First-principles data

r2SCAN with HSE06 band edges predicts that the V_Al defect in orthorhombic LaAlO3 (No. 63) (4c site (0, 0.41, 0.25), most favorable growth conditions for this defect) has a formation energy at the VBM for charge state -3 of 11.24 eV.
HSE06 gives a (1 0 1) slab of orthorhombic SrSn2Se3 (No. 71) (terminated by a half-occupied layer of SrSe, with SnSe beneath, from the bulk band edges) an electron affinity of 2.84 eV.
r2SCAN+rVV10 gives the V_H^× defect in monoclinic C8H8CdN6S2 (No. 14) (in the hydrogen-rich limit, 4e position at fractional coordinates 0.28, 0.02, 0.84) a formation energy of the unrelaxed defect of 3.02 eV and a Δμ_tot of 1 μ_B.
r2SCAN gives a random alloy of Co1.5Rh0.5MnAl (No. 225) a formation energy from the elements of -0.46 eV/atom.
HSE06 predicts that the (110) surface of HgCd3Te4 (P-43m) (ending in HgCdTe2 over Cd2Te2, from the bulk band edges) has an electron affinity of 4.53 eV.
r2SCAN with HSE06 band edges gives the N_Zn defect in cubic Zn4P6N12S (No. 217) a zero-phonon line for electron capture in charge state 0 of 3.85 eV and a Franck-Condon shift dFC for capture of an electron by a center of charge 0 of 3.46 eV.
r2SCAN with HSE06 band edges gives Al on Ge's site in Mg2GeSiN4 (Pmn21) (remark: further charges may be stable) a N_unpaired (q = 0) of 1 and a N_unpaired (q = -1) of 0.00.
r2SCAN+rVV10 with HSE06 band edges predicts that the Sn_Bi defect in monoclinic BiCuO2 (No. 11) (growth conditions most conducive to defect formation) has a defect formation energy with EF halfway between the VBM and CBM of 1.66 eV.